Within r2SCAN, Ca6NiGaSn (space group Immm, No. 71) is found to have a magnetic moment per atom of 0.0 μ_B/atom.

LiAg2NiSbO5 (space group C2/m, No. 12) was studied in r2SCAN+U, where its magnetic moment per atom equals 0.0 μ_B/atom.